Calculated properties

VNi2Ga2 (P-3m1, no. 164) / GGA-PBEsol / bulk elastic modulus 153 GPa
HfSnO3 (R3m) / r²SCAN / bulk elastic modulus 130 GPa
Cd5GeAs2S4 (P-4m2) / r²SCAN / bulk elastic modulus 60 GPa
YBiAlTe3 (P-3m1) / r2SCAN+D4 / bulk elastic modulus 23 GPa